Crystal & Space group & System & Theory & Remark & E_surf [J/m^2] & experiment \\
\hline
Cd₂HgS₂Se (112̄0) & P3m1 & 4.3 Å film & PET-MAD-S 1.6 (machine-learned potential) & - & 0.3 & - \\
ordered Sn₀.₅Ge₀.₅Sb (110) & I4̄2d & 11.5 Å film & PET-OMat-S (machine-learned potential) & - & 0.3 & - \\
wurtzite-derived ZnSiN₂ (100) & - & 10.5 Å film & PBE & doubtful: it includes the strain energy of another functional's geometry & 2.1 & - \\
CuO & P42/mmc & (101) surface, 10.1 Å film & revPBE+D3(BJ) & doubtful: it includes the strain energy of another functional's geometry & 1.1 & - \\
Fe₂Si (101̄0) & P3̄m1 & 13.5 Å film & MACE-MPA-0 (machine-learned potential) & - & 2.3 & - \\
ordered Zr₀.₅Ti₀.₅Si₂ (010) & Amm2 & 3.6 Å film & PBE & doubtful: it includes the strain energy of another functional's geometry & 2.0 & - \\
AuCuSb₂ (101̄0) & P3̄m1 & 7.4 Å film & PET-OMAD-S (machine-learned potential) & - & 0.5 & - \\
Ni₃Te₂ (010) & P2₁/m & 7.6 Å film & MACE-MPA-0 (machine-learned potential) & - & 0.7 & - \\
ordered Cd₀.₅Zn₀.₅S (112̄0) & P3m1 & 5.9 Å film & rev-vdW-DF2 & - & 0.5 & - \\
rock salt PbSe (110) & Fm3̄m & 8.6 Å film & PET-MAD-S 1.6 (machine-learned potential) & - & 0.3 & - \\
orthorhombic WP₂ (010) & - & 5.6 Å film & PBEsol & doubtful: it includes the strain energy of another functional's geometry & 1.6 & - \\
ordered Ga₀.₅Al₀.₅As₀.₅Sb₀.₅ (112̄0) & P3m1 & 8.5 Å film & r2SCAN+D3(BJ) & doubtful: it includes the strain energy of another functional's geometry & 0.6 & - \\
B1 CsCl (001) & - & 13.8 Å film & PET-OMAD-S (machine-learned potential) & - & 0.1 & - \\
monoclinic HfO2 & P21/c & (010) surface, 10.3 Å film & CHGNet 0.3.0 (machine-learned potential) & - & 1.8 & - \\
Pd & Fm-3m & (001) surface, 11.7 Å film & revPBE & doubtful: it includes the strain energy of another functional's geometry & 1.4 & Pd (fcc, Fm-3m): mean surface energy = 2.1 J/m² \\
Be2CdZnTe3Se & Cm & (010) surface, 10.3 Å film & r2SCAN & doubtful: it includes the strain energy of another functional's geometry & 0.3 & - \\